| Formula | Symmetry | System | Theory | Remark | Specific surface energy [J/m²] | measured |
|---|---|---|---|---|---|---|
| rock salt indium phosphide | - | (001) surface plane, film thickness 13.7 Å | LDA (VWN) | doubtful: it includes the strain energy of another functional's geometry | 0.6 | InP (F-43m): surface energy 0.86 J/m² ((110) face, fracture surface energy) |
| orthorhombic PtSi | Pnma | (001) surface, 5.9 Å film | DFT (PBEsol) | - | 1.7 | - |
| PtGe2 | Pnnm | (010) surface, 12.4 Å film | DFT (LDA) | doubtful: it includes the strain energy of another functional's geometry | 1.4 | - |
| PtSi2C2Sn | Imm2 | (010) surface, 6.5 Å film | DFT (PBE) | - | 1.4 | - |